DFT results

HfOSi(100) slab (P4/nmm, #129), thickness t = 4.9 Å; GGA-PBE (remark: doubtful); mean density of states in a window of roughly ±0.2 eV centred on EF 0.240 states/eV per atom